First-principles data

[HSE06 on r2SCAN geometries] a-In–Ga–Zn–O with cation ratio In:Ga:Zn = 2:3:1, Ga atom (with a share of the trapped electrons; neighbours O at 1.86, 1.90 and 1.93 Å; nearest metal In at 2.69 Å; 4.2 Å from the defect) at an O vacancy holding one H (charge -1; as H on metal; the missing O was bonded to 1 In, 1 Ga and 2 Zn; nearest metals Zn at 1.8 Å, Zn at 1.9 Å, Ga at 2.1 Å, In at 2.4 Å and In at 3.4 Å) (remark: such values missed their lab check; a learned potential made the glass; metals trap two of the electrons, and in HSE06 such forms are almost never as stable as charge +1): C_Q (e²qQ/h) of ⁷¹Ga = -14.7 MHz, η_Q = 0.53
[HSE06 on r2SCAN geometries] amorphous indium-gallium oxide (1:2 In:Ga), Ga atom (bonded to 5 O at 1.85 to 2.04 Å), defect-free quenched configuration #6 (remark: such values missed their lab check; a learned potential made the glass): C_Q (e²qQ/h) of ⁷¹Ga = 13.1 MHz
[r2SCAN meta-GGA] amorphous gallium-zinc oxide (1:1 Ga:Zn), Ga atom (bonded to 5 O at 1.83 to 2.19 Å), defect-free quenched configuration #4 (remark: such values missed their lab check; a learned potential made the glass): C_Q (e²qQ/h) of ⁷¹Ga = -17.2 MHz, η_Q = 0.49
[HSE06 on r2SCAN geometries] amorphous gallium-zinc oxide (5:1 Ga:Zn), Ga atom (bonded to 4 O; 3.80 Å from the defect) at an O vacancy holding two H (charge +2; as one H on metal and a hydroxyl; the missing O was bonded to 2 Ga and 1 Zn; nearest metals Ga at 1.8 Å, Ga at 2.1 Å, Zn at 2.5 Å, Ga at 2.9 Å and Ga at 3.1 Å) (remark: such values missed their lab check; a learned potential made the glass): C_Q (e²qQ/h) of ⁷¹Ga = -8.2 MHz
[HSE06 on r2SCAN geometries] amorphous gallium-zinc oxide (2:1 Ga:Zn), Ga atom (bonded to 4 O at 1.79 to 1.89 Å), defect-free quenched configuration #4 (remark: such values missed their lab check; a learned potential made the glass; the sign means little, as η is near 1): C_Q (e²qQ/h) of ⁷¹Ga = -15.7 MHz
[r2SCAN meta-GGA] amorphous Ga2O3, Ga atom (bonded to 5 O at 1.86 to 2.13 Å), defect-free, quenched sample 7 (remark: such values missed their lab check; a learned potential made the glass): C_Q (e²qQ/h) of ⁷¹Ga = 11.7 MHz, η_Q = 0.60
[LAK on r2SCAN geometries] a-In–Ga–Zn–O with cation ratio In:Ga:Zn = 1:3:2, Ga atom (bonded to 4 O; 3.91 Å from the defect) at interstitial H (charge +1; as a hydroxyl; nearest metals Zn at 2.2 Å, Zn at 2.4 Å, In at 2.6 Å, Zn at 2.6 Å and Ga at 2.9 Å) (remark: such values missed their lab check; a learned potential made the glass): C_Q (e²qQ/h) of ⁷¹Ga = -28.0 MHz
[HSE06 on r2SCAN geometries] amorphous In-Ga-Zn oxide (In:Ga:Zn = 1:2:1), Ga atom (bonded to 4 O; 3.72 Å from the defect) at an O vacancy holding two H (charge +2; as one H on metal and a hydroxyl; the missing O was bonded to 1 In, 1 Ga and 1 Zn; nearest metals Zn at 1.9 Å, Ga at 2.1 Å, In at 2.9 Å, Ga at 3.3 Å and Ga at 3.3 Å) (remark: such values missed their lab check; a learned potential made the glass): C_Q (e²qQ/h) of ⁷¹Ga = -13.3 MHz
[r2SCAN meta-GGA] a-In–Ga–Zn–O with cation ratio In:Ga:Zn = 3:2:1, Ga atom (bonded to 4 O at 1.85 to 1.91 Å), defect-free quenched configuration #6 (remark: such values missed their lab check; a learned potential made the glass): C_Q (e²qQ/h) of ⁷¹Ga = 18.7 MHz, η_Q = 0.63
[HSE06 on r2SCAN geometries] InGaZnO4 (amorphous, quench rate = 270 K/ps), Ga atom (bonded to 5 O; 3.51 Å from the defect) at an O vacancy with one H 3.5 Å away (charge -1; as H on metal; the missing O was bonded to 1 In and 3 Zn; the metals nearest to the vacant site are In at 1.6 Å, In at 1.8 Å, Zn at 2.0 Å, Zn at 3.6 Å and In at 3.9 Å) (remark: such values missed their lab check; a learned potential made the glass; metals trap two of the electrons, and in HSE06 such forms are almost never as stable as charge +1; includes a lasting rearrangement of the glass): C_Q (e²qQ/h) of ⁷¹Ga = -18.0 MHz
[LAK on r2SCAN geometries] amorphous In-Ga-Zn oxide (In:Ga:Zn = 2:1:3), Ga atom (bonded to 4 O; to 5 O without the defect; 2.34 Å from the defect) at an O vacancy holding one H (charge +1; as H on metal; the missing O was bonded to 1 In, 1 Ga and 2 Zn; nearest metals Zn at 1.8 Å, Zn at 1.9 Å, In at 2.2 Å, Ga at 2.3 Å and Zn at 3.4 Å) (remark: such values missed their lab check; a learned potential made the glass): C_Q (e²qQ/h) of ⁷¹Ga = -18.8 MHz
[LAK on r2SCAN geometries] amorphous Ga-Zn oxide (Ga:Zn = 1:2), Ga atom (bonded to 4 O; 3.07 Å from the defect) at an O vacancy holding one H (charge -1; as H on metal; the missing O was bonded to 1 Ga and 3 Zn; nearest metals Zn at 1.8 Å, Zn at 1.9 Å, Zn at 1.9 Å, Ga at 2.3 Å and Zn at 3.2 Å) (remark: such values missed their lab check; a learned potential made the glass; metals trap two of the electrons, and in HSE06 such forms are almost never as stable as charge +1; the sign means little, as η is near 1): C_Q (e²qQ/h) of ⁷¹Ga = 7.1 MHz
[r2SCAN meta-GGA] amorphous In-Ga-Zn oxide (In:Ga:Zn = 1:4:1), Ga atom (bonded to 4 O; 3.24 Å from the defect) at interstitial H (charge -1; as a hydroxyl; nearest metals Ga at 2.5 Å, Ga at 2.5 Å, Ga at 2.7 Å, Ga at 2.9 Å and Zn at 2.9 Å) (remark: such values missed their lab check; a learned potential made the glass; metals trap two of the electrons, and in HSE06 such forms are almost never as stable as charge +1; includes a lasting rearrangement of the glass): C_Q (e²qQ/h) of ⁷¹Ga = 19.8 MHz, η_Q = 0.59
[r2SCAN meta-GGA] amorphous indium-gallium oxide (1:5 In:Ga), Ga atom (with a share of the trapped electrons; neighbours O at 1.94, 1.95, 1.99 and 2.14 Å; nearest metal Ga at 2.44 Å; 1.71 Å from the defect) at an O vacancy with one H 3.0 Å away (charge -1; as H on metal; the missing O was bonded to 3 Ga; the metals nearest to the vacant site are Ga at 1.4 Å, Ga at 1.7 Å, Ga at 2.2 Å, Ga at 3.5 Å and Ga at 3.5 Å) (remark: such values missed their lab check; a learned potential made the glass; metals trap two of the electrons, and in HSE06 such forms are almost never as stable as charge +1; includes a lasting rearrangement of the glass): C_Q (e²qQ/h) of ⁷¹Ga = -22.8 MHz, η_Q = 0.84
[HSE06 on r2SCAN geometries] amorphous indium-gallium oxide (1:1 In:Ga), Ga atom (bonded to 4 O; to 5 O without the defect; 2.39 Å from the defect) at an O vacancy holding one H (charge +1; as H on metal; the missing O was bonded to 2 In and 2 Ga; nearest metals Ga at 2.1 Å, In at 2.2 Å, Ga at 2.4 Å, In at 2.9 Å and In at 3.4 Å) (remark: such values missed their lab check; a learned potential made the glass; the structure isn't a minimum in HSE06): C_Q (e²qQ/h) of ⁷¹Ga = 13.7 MHz
[HSE06 on r2SCAN geometries] amorphous In-Ga-Zn oxide (In:Ga:Zn = 1:1:2), Ga atom (bonded to 4 O; 3.84 Å from the defect) at interstitial H (charge -1; as a hydroxyl; nearest metals Zn at 2.4 Å, Zn at 2.5 Å, Zn at 2.5 Å, Ga at 2.5 Å and Zn at 2.9 Å) (remark: such values missed their lab check; a learned potential made the glass; it may ionize in a larger cell; metals trap two of the electrons, and in HSE06 such forms are almost never as stable as charge +1): C_Q (e²qQ/h) of ⁷¹Ga = -8.1 MHz